Computed values

We ran hybrid DFT (HSE06) on LaCo4B (P6/mmm) (remark: doubtful: it relaxed to a cell whose proportions differ from the given one's by over 8%) and found that its DOS near E_F (about ±0.4 eV) is 0.374 states/eV per atom, its spin polarization near the Fermi level is -5.42 % and its largest atomic spin magnetic moment is 2.136 Bohr magnetons. We ran DFT (r2SCAN) on TiMo3Se7Te (P1) and found that its DOS near E_F (about ±0.4 eV) is 0.374 states/eV per atom.